We ran r2SCAN with independent particles and HSE06's gap, where absorption reaches 1 per μm on orthorhombic ordered TlTa₀.₅Nb₀.₅O₃ in Imma (remark: by direct transitions alone, 0.98 eV above the indirect gap) and found that its photon energy at which absorption reaches 1 per μm is 1.98 eV. When orthorhombic CsSr₁₀SnSb₉ in Iba2 is calculated with hybrid DFT (HSE06), the calculated band gap is 0.87 eV. We ran DFT (r2SCAN) on hexagonal VRe₄N₃ in P6̄m2 and found that its volume is 10.7 Å³ per atom. We ran DFT (r2SCAN) on tetragonal SrMg₂Pd₂ in I4/mmm and found that its shear modulus is 24 GPa and its Young's modulus is 64 GPa. We ran r2SCAN+rVV10 on orthorhombic Ag₂CuTaS₄ in Pmn2₁ and found that its density is 5.75 g/cm³, its energy above competing phases is 44 meV/atom and its cohesive energy is 4.44 eV/atom. When monoclinic HfO2 in P21/c is calculated with PBE0, the net moment is 0.00 μB per atom. We ran DFT (PBEsol) on rhombohedral Ti₅Cd₄C₃ in R3̄m and found that its resistivity at 300 K is 16.0 μΩ cm. When YAu8Sc7S16 in Pm is calculated with r2SCANh, the net moment is 0.00 μB per atom.